Calculated properties

We ran r²SCAN on CaMgSi (P4/nmm) and found that its bulk modulus K is 52 GPa.